Simulation summary

[SevenNet-l3i5 (machine-learned potential)] TlBiSe2 in R-3m, +2% biaxial strain in the (0001) plane, other dimensions held (remark: without LO-TO splitting): highest optical phonon frequency at Γ = 132 cm-1
[SevenNet-0 (machine-learned potential)] Ta2GeSi3 in Amm2 (remark: without LO-TO splitting): highest optical phonon frequency at Γ = 251 cm-1